DFT-r2SCAN run on Ga2Sr3O6 (P1) finished: volume per atom = 16.2 Å³ per atom
DFT-r2SCAN run on GeSb2O6 (Pnma), spin-restricted finished: volume per atom = 13.0 Å³ per atom
DFT-r2SCAN run on Al3Fe4Si (C2/m) finished: volume per atom = 11.7 Å³ per atom
HSE06+D3 run on Ga5Yb3O12 (Ia-3d) finished: volume per atom = 11.1 Å³ per atom